Calculated properties

[r2SCAN] PtIrCaSi2 in #119: reflectance at a wavelength of 450 nm = 37 %, reflectance at a wavelength of 550 nm = 51 %, reflectance at a wavelength of 633 nm = 57 %, reflectance at a wavelength of 650 nm = 57 %
[r2SCAN] ReEuBa2O6 in #225: reflectance at a wavelength of 450 nm = 14 %, reflectance at a wavelength of 550 nm = 10 %, reflectance at a wavelength of 633 nm = 7 %, reflectance at a wavelength of 650 nm = 7 %
[r2SCAN] Ga8Pd3La3 in #71: reflectance at a wavelength of 450 nm = 59 %, reflectance at a wavelength of 550 nm = 60 %, reflectance at a wavelength of 633 nm = 60 %, reflectance at a wavelength of 650 nm = 60 %
[r2SCAN] Fe3ScGe2 in #191: reflectance at a wavelength of 450 nm = 49 %, reflectance at a wavelength of 550 nm = 50 %, reflectance at a wavelength of 633 nm = 55 %, reflectance at a wavelength of 650 nm = 54 %